DFT results

| Formula | Space group | Case | observed | Method | Total (electronic + ionic) dielectric constant |
|---|---|---|---|---|---|
| ordered Hf0.25Zr0.75O2 | P1 | - | - | r²SCAN | 25 |
| SbNbO4 | P21/c | - | - | GGA-PBEsol | 37 |
| monoclinic Y2O3 | - | shear strain of +2.25% between the [100] and [010] directions | Y2O3 (Ia-3): static permittivity 15 (gate dielectric) | GGA-PBEsol | 22 |
| MgGeF6 | Fm-3m | - | - | GGA-PBEsol | 5 |
| AlInCuLiTe4 | I-4 | - | - | r²SCAN | 10 |
| BiNa2CsBr6 | R3 | ε_biax = +2.4% in the (0001) plane | - | r²SCAN | 9 |
| AlGa3N4 | I-42m | - | - | r²SCAN+D3(BJ) | 9 |
| SbNO | Cc | ε_biax = -0.5% in the (001) plane | - | GGA-PBEsol | 8 |